GGA-PBE predicts that LaTa5B4C2 [Pmmm] (no spin) has a volume of 13 Å³ per atom. r²SCAN gives K3RhO4 [#121] a heat of formation of -1.2 eV per atom.